r2SCAN run on Nb at the Σ11 (113)[1-10] symmetric tilt grain boundary in fcc Ir, most stable site, one solute atom per 0.86 nm² finished: nearest Ir neighbour distance from the Nb solute = 2.73 Å, Q_Bader(Nb solute) = 1.64 e, Voronoi polyhedral volume of the Nb solute atom = 15.1 Å³